DFT results

PBEsol gives LaNbSi3 (space group P63/mmc) a DOS near E_F (about ±0.4 eV) of 0.421 states/eV per atom.
rev-vdW-DF2 predicts that platinum diselenide (space group C2/m) has a DOS near E_F (about ±0.4 eV) of 0.251 states/eV per atom.
LDA gives a substitutional Au impurity at the Zn site (site 4 of 5) in Ba2Zn7Al (space group P-4m2) (14.3% Au doping) a DOS near E_F (about ±0.4 eV) of 0.600 states/eV per atom.
N12 predicts that a neutral P vacancy (site 1 of 2) in Ga6N3P2As (space group Pm) (24-atom cell) has a DOS near E_F (about ±0.4 eV) of 0.131 states/eV per atom.
PBEsol predicts that a neutral O vacancy (next to 2 Ti and 1 V) in Ti4VO8 (space group C2/m) (26 atoms per supercell) has a DOS near E_F (about ±0.4 eV) of 0.459 states/eV per atom, a near-E_F spin polarization of 10.90 %, a net magnetic moment of the simulation cell (spin only) of 3.552 μB and a maximum local spin moment of 1.204 μB.
HSE12 predicts that a substitutional Co impurity at the Cr site in chromium nitride (space group I4/m) (1 of 12 replaced) (remark: doubtful: the cells may differ in a second way, such as a distortion that only some of them made, so their differences needn't come from the stated change) has a DOS near E_F (about ±0.4 eV) of 0.197 states/eV per atom.
HLE17 predicts that Li substituting for Si in YSi2 (space group P6/mmm) (12.5% Li) has a DOS near E_F (about ±0.4 eV) of 0.383 states/eV per atom.
r2SCAN gives a substitutional Sn impurity at the Co site in D019 WCo3 (space group P63/mmc) (1 of 18 replaced) a DOS near E_F (about ±0.4 eV) of 0.642 states/eV per atom, a near-E_F spin polarization of 8.84 %, a net magnetic moment of the simulation cell (spin only) of 9.032 μB and a maximum local spin moment of 1.079 μB.
MS-B86bl gives TiW2Mo4Al (space group R-3m) a DOS near E_F (about ±0.4 eV) of 0.787 states/eV per atom.
r2SCAN+SOC predicts that Sn6AsTe3S2 (space group C2/m) has a DOS near E_F (about ±0.4 eV) of 0.300 states/eV per atom.
AM05 gives a substitutional Cd impurity at the As site in famatinite-type Cu3AsSe4 (1 of 4 replaced) a DOS near E_F (about ±0.4 eV) of 0.490 states/eV per atom.
rev-vdW-DF2 predicts that WSnS2Te2 (space group Cm) has a DOS near E_F (about ±0.4 eV) of 0.424 states/eV per atom.
OFR2 predicts that a neutral Sc vacancy in ScRu2P2 (space group I4/mmm) (25 atoms per supercell) has a DOS near E_F (about ±0.4 eV) of 0.399 states/eV per atom.
HSE06 gives Sc6N5 (space group C2/m) a DOS near E_F (about ±0.4 eV) of 0.175 states/eV per atom.
HSE06 gives Ni substituting for Co in WCo (space group P63/mmc) (1 in 18) a DOS near E_F (about ±0.4 eV) of 0.556 states/eV per atom.
PBEsol gives a substitutional In impurity at the Co site in B2 cobalt monosilicide (1 of 16 replaced) a DOS near E_F (about ±0.4 eV) of 0.741 states/eV per atom, a near-E_F spin polarization of -20.94 %, a net magnetic moment of the simulation cell (spin only) of 4.438 μB and a maximum local spin moment of 0.484 μB.
HSEsol predicts that NbMo4Pt2Cu (space group P-4m2) has a DOS near E_F (about ±0.4 eV) of 0.568 states/eV per atom.
PBEsol predicts that Ru substituting for Fe in Fe2AlGe (space group P4/mmm) (1 in 16) has a DOS near E_F (about ±0.4 eV) of 0.855 states/eV per atom and a maximum local spin moment of 0.000 μB.
r2SCAN predicts that EuAu2Ge2 (space group Fmmm) has a DOS near E_F (about ±0.4 eV) of 1.240 states/eV per atom, a near-E_F spin polarization of 76.91 % and a maximum local spin moment of 6.459 μB.
r2SCAN-L gives Y4SiSb2 (space group I-42d) a DOS near E_F (about ±0.4 eV) of 0.811 states/eV per atom.
LAK predicts that GeSiC (space group P-3m1) has a DOS near E_F (about ±0.4 eV) of 0.056 states/eV per atom.
r2SCAN+rVV10+SOC gives Sc4RhNi2Zn (space group R-3m) a DOS near E_F (about ±0.4 eV) of 0.611 states/eV per atom.
HSE06 gives Pb2CdS2Se (space group I4/mmm) a DOS near E_F (about ±0.4 eV) of 0.018 states/eV per atom.
OFR2 gives Mg2IrSi2 (space group P4/mbm) a DOS near E_F (about ±0.4 eV) of 0.178 states/eV per atom.
r2SCAN predicts that a substitutional In impurity at the Pb site in CsCl-type LiPb (1 of 16 replaced) has a DOS near E_F (about ±0.4 eV) of 0.332 states/eV per atom.
GAM gives a neutral Ca-on-Ba antisite in BaCa3Pd (space group Pm-3m) (35-atom cell) a DOS near E_F (about ±0.4 eV) of 0.866 states/eV per atom.
HSE06 gives Pd13Cu3 (space group Amm2) a DOS near E_F (about ±0.4 eV) of 0.926 states/eV per atom.
r2SCAN gives a neutral Nb vacancy (site 2 of 5) in Nb14FePt (space group P4/mmm) (32 atoms per supercell) a DOS near E_F (about ±0.4 eV) of 0.900 states/eV per atom, a near-E_F spin polarization of -1.45 %, a net magnetic moment of the simulation cell (spin only) of 3.588 μB and a maximum local spin moment of 2.589 μB.
HSE03 gives neutral antisite Pd on the Sn sublattice in BaPd4SnP2 (space group P4/mmm) (32 atoms per supercell) a DOS near E_F (about ±0.4 eV) of 0.468 states/eV per atom.
PBEsol predicts that a neutral Pb vacancy in La5Pb3S (space group P63/mcm) (36 atoms per supercell) has a DOS near E_F (about ±0.4 eV) of 0.885 states/eV per atom.
r2SCAN+SOC predicts that Ti2Nb3CN4 (space group P-6m2) has a DOS near E_F (about ±0.4 eV) of 0.440 states/eV per atom.
r2SCAN+SOC predicts that La2PtCu3 (space group Fmmm) has a DOS near E_F (about ±0.4 eV) of 0.597 states/eV per atom.